Computed values

| Formula | System | Functional | Remark | Result |
|---|---|---|---|---|
| a free-standing (101) film of 8 cation layers cut from polar orthorhombic (Pca21) HfO2 | polar axis c, with 2 × (F⁻ added on the positive face and O replaced by F on the negative face) per 36 Å² cell | r²SCAN on r²SCAN+rVV10 geometries | not checked against measurements; includes the effect of the field from its faces' net charge; it may have no barrier to the lower form; only metastable | excess energy normalised to surface area, averaged over both sides, taking the crystal and free HF and H2O at 0 K as zero 0.851 J m⁻²; energy above the monoclinic bulk (space group P21/c), with HF and H2O referenced to the free molecules at 0 K 303.2 meV per cation; formation energy per surface charge pair from the bare film and HF, with H2O as byproduct (negative values are favorable) -2.834 eV |
| free-standing ZrO2 slab (parent phase: polar orthorhombic Pca21, orientation: (101), cation layers: 8) | polar axis c, 1×2 cell, with 1 × (OH⁻ added on the positive face and H⁺ added on the negative face) per 74 Å² cell | LDA on r²SCAN+rVV10 geometries | not checked against measurements; includes the effect of the field from its faces' net charge | surface excess energy per unit area relative to the parent crystal and gaseous H2O at 0 K, averaged over both sides 1.624 J m⁻²; relative energy ΔE taking the bulk m-phase (P21/c) and isolated H2O at 0 K as zero 509.9 meV per cation; ΔE per surface charge pair added by H2O uptake, vs. the bare slab (negative if favorable) -3.692 eV |